Computed values

Compound; Space group; System; Theory; Remark; Result
ordered Ta0.25Nb0.75Co3; Pmm2; -3.6% uniaxial deformation along [010], cell otherwise fixed; LDA; -; density of states within about 0.4 eV of the Fermi energy 1.073 states/eV per atom
NbW2MoSi8; Cmmm; -; PBEsol; doubtful: the average over energy may be far from the value at the Fermi level itself, and can even change the other way; density of states within about 0.4 eV of the Fermi energy 0.235 states/eV per atom
ScTaInC; P3m1; P3m1 ordering, 33% unlike pairs; PBE; -; density of states within about 0.4 eV of the Fermi energy 0.341 states/eV per atom
NbNi9Ga2; P4/mmm; -2% biaxial strain parallel to (001); LAK; doubtful: the average over energy may be far from the value at the Fermi level itself, and can even change the other way; density of states within about 0.4 eV of the Fermi energy 0.513 states/eV per atom
CoCu5Sn6; P-3m1; uniaxial [1-100] strain of -1%; r²SCAN+rVV10; -; density of states within about 0.4 eV of the Fermi energy 0.419 states/eV per atom
Zr3TaTi4Si8; Pmm2; -; PBEsol; -; density of states within about 0.4 eV of the Fermi energy 0.574 states/eV per atom
HfZr2N3; C2/m; uniaxial [001] strain of -3%; LDA; -; density of states within about 0.4 eV of the Fermi energy 0.314 states/eV per atom
TiTaNbRu3; Pmm2; -2.25% biaxial strain parallel to (001); PBE; -; density of states within about 0.4 eV of the Fermi energy 0.725 states/eV per atom
WMoGeSi3; P4mm; -; PBE+SOC; -; density of states within about 0.4 eV of the Fermi energy 0.156 states/eV per atom
Pd2Ge; Pnma; -; PBE; -; density of states within about 0.4 eV of the Fermi energy 0.222 states/eV per atom
Hf2ZrNbO8; Pmm2; +1.5% uniaxial deformation along [100], cell otherwise fixed; LDA; doubtful; density of states within about 0.4 eV of the Fermi energy 0.256 states/eV per atom
ordered NbTe0.5Se0.5; P3m1; -; rVV10; -; density of states within about 0.4 eV of the Fermi energy 0.903 states/eV per atom
ordered Ta0.5Nb0.5WS4; P-6m2; keeping the TaNbW2Se8 lattice; rev-vdW-DF2; doubtful; density of states within about 0.4 eV of the Fermi energy 0.359 states/eV per atom
Al3S4; Fd-3m; -; revPBE; -; density of states within about 0.4 eV of the Fermi energy 0.236 states/eV per atom
Sn4PtSe10; P-3m1; +3% uniaxial deformation along [11-20], cell otherwise fixed; rev-vdW-DF2; -; "density of states within about 0.4 eV of the Fermi energy 0.178 states/eV per atom; E(ε) − E(0) 6.897 meV/atom; uniaxial tensile stress (negative in compression) 2.909 GPa"
Pb2HfNbO6; P4/mmm; P4/mmm ordering, 33% unlike pairs; AM05; -; density of states within about 0.4 eV of the Fermi energy 0.344 states/eV per atom
SnSi2; C2/m; -; vdW-DF; -; density of states within about 0.4 eV of the Fermi energy 0.122 states/eV per atom
Ga3Al3N3As2P; P31m; -3.6% biaxial strain parallel to (0001); PBEsol; -; "density of states within about 0.4 eV of the Fermi energy 0.167 states/eV per atom; E(ε) − E(0) 27.64 meV/atom; ⟨σ∥⟩ (tension positive) -7.584 GPa"
Zr2Si4C5; R-3m; -; rev-vdW-DF2; -; density of states within about 0.4 eV of the Fermi energy 0.211 states/eV per atom
GaB5N3P3; P3m1; at 1.5 GPa; rev-vdW-DF2; -; density of states within about 0.4 eV of the Fermi energy 0.100 states/eV per atom
CrN; I4/mmm; -1.2% biaxial strain parallel to (001); LDA; doubtful: the average over energy may be far from the value at the Fermi level itself, and can even change the other way; density of states within about 0.4 eV of the Fermi energy 0.806 states/eV per atom
MoCoAl10; R-3; (0001) in-plane biaxial strain of +2.4%, no out-of-plane cell relaxation; PBEsol; -; "density of states within about 0.4 eV of the Fermi energy 0.485 states/eV per atom; E(ε) − E(0) 11.73 meV/atom; ⟨σ∥⟩ (tension positive) 5.008 GPa"
NbWSe4; P-3m1; -; GFN1-xTB (tight binding); -; density of states within about 0.4 eV of the Fermi energy 0.584 states/eV per atom
WMo2N3; P-3m1; +1% uniaxial strain along [0001]; PBE; -; density of states within about 0.4 eV of the Fermi energy 0.486 states/eV per atom
Co2Ge; Pnma; -; PW91; -; "density of states within about 0.4 eV of the Fermi energy 1.014 states/eV per atom; electron spin polarization in an energy window around EF -36.85 %; maximum local spin moment 0.828 Bohr magnetons"
YCo4Al8; I4/mmm; -; PBE; doubtful; density of states within about 0.4 eV of the Fermi energy 0.676 states/eV per atom
Hf5C5O2; C2/m; -; WC; -; density of states within about 0.4 eV of the Fermi energy 0.156 states/eV per atom
RuCoNi2Si8; R3m; -; r²SCAN; -; density of states within about 0.4 eV of the Fermi energy 0.245 states/eV per atom
RuCo2NiSi8; Cmmm; +1% biaxial strain parallel to (001); PBE; -; density of states within about 0.4 eV of the Fermi energy 0.345 states/eV per atom
ZrTa2C3; C2/c; -; PBE; -; "density of states within about 0.4 eV of the Fermi energy 0.290 states/eV per atom; relative energy E_rel (reference: Immm ordering) 0.215 meV/atom"
CrMoN2; P3m1; -1% uniaxial strain along [1-100]; LDA; -; density of states within about 0.4 eV of the Fermi energy 0.538 states/eV per atom
Hg8SeS4Te3; Cmm2; -; PBEsol; -; density of states within about 0.4 eV of the Fermi energy 0.406 states/eV per atom